Calculated properties

formula; system; functional; result
YCl₂(H₂O)-OY(OH)₂(H₂O) in an aqueous medium; before any attack on the bond shown by the dash, its lowest tautomer has a proton moved; ωB97M-V/SMD//B3LYP-D4; "Y-O Wiberg bond order (bond to the leaving group) 0.54; intrinsic atomic orbital charge on the central Y 1.39 e; intrinsic atomic orbital charge on the leaving O -0.82 e; HOMO energy -10.327 eV; LUMO energy (may be a diffuse state) 0.377 eV"
the first intermediate in the aqueous cleavage of the Y-O bond of Y(OH)F(H2O)-OY(OH)2(H2O) (a cluster model of Y2O3) by H3PO4; "3 further explicit waters, etchant at 1 mol/L, a path on which the metal first binds the new group; at this point: with the bond whole and a new group other than water on the metal"; ωB97M-V/SMD//B3LYP-D4; "Y-O Wiberg bond order (bond to the leaving group) 0.46; intrinsic atomic orbital charge on the central Y 1.47 e; intrinsic atomic orbital charge on the leaving O -0.82 e"